Calculated properties

When the (10-10) surface of TiCuSb (space group P63/mmc) (7.8 Å film) is calculated with PBEsol, the electronic DOS in a window of about ±0.2 eV centered on the Fermi energy is 0.863 states/eV per atom. When a film with its surfaces parallel to the (110) planes of LaCu₂In (about 7 Å thick, with Au for the outermost In) is calculated with PW91, the electronic DOS in a window of about ±0.2 eV centered on the Fermi energy is 0.631 states/eV per atom. When monoclinic WP₂ (100) (14.8 Å film) is calculated with PBEsol, the electronic DOS in a window of about ±0.2 eV centered on the Fermi energy is 0.417 states/eV per atom. We ran PBE on LiNiO₂ (100) (space group C2/m) (7.2 Å film) and found that its electronic DOS in a window of about ±0.2 eV centered on the Fermi energy is 0.360 states/eV per atom, its spin polarization near the Fermi level is -85.82 % and its max. atomic spin moment ms is 0.688 μB. When the (100) surface of TiCuAl2 (space group Imm2) (8.2 Å film) is calculated with PBE, the electronic DOS in a window of about ±0.2 eV centered on the Fermi energy is 0.881 states/eV per atom. When RuPt (112̄0) (space group P6̄m2) (9.6 Å film) is calculated with r²SCAN, the electronic DOS in a window of about ±0.2 eV centered on the Fermi energy is 1.386 states/eV per atom. When a 2D sheet of orthorhombic WTe₂ (2 layers) is calculated with PBE+D3(BJ), the electronic DOS in a window of about ±0.2 eV centered on the Fermi energy is 0.192 states/eV per atom. We ran PBEsol on fcc Ca (110) (13.5 Å film) and found that its electronic DOS in a window of about ±0.2 eV centered on the Fermi energy is 1.388 states/eV per atom. We ran PBE on TiPd₂Zn (110) (space group P4/mmm) (6.8 Å film) and found that its electronic DOS in a window of about ±0.2 eV centered on the Fermi energy is 0.876 states/eV per atom. When the (100) surface of MnAs (space group Pnma) (5.4 Å film) is calculated with PBE, the electronic DOS in a window of about ±0.2 eV centered on the Fermi energy is 0.667 states/eV per atom, the spin polarization near the Fermi level is -19.31 % and the max. atomic spin moment ms is 3.076 μB. We ran LDA on TiNbN₂ (001) (space group I4₁/amd) (4.3 Å film) and found that its electronic DOS in a window of about ±0.2 eV centered on the Fermi energy is 0.618 states/eV per atom. We ran PBE on ε-Fe₃Ge (0001) (6.2 Å film) and found that its electronic DOS in a window of about ±0.2 eV centered on the Fermi energy is 0.824 states/eV per atom, its spin polarization near the Fermi level is -18.19 % and its max. atomic spin moment ms is 2.276 μB.